Calculated properties

Crystal & Method & Energy relative to the starting structure [eV] \\
\hline
Si: silicon with 1 Au, 2 C and 2 H added, and 2 Si removed, structure b0564c & PBEsol & -0.08 \\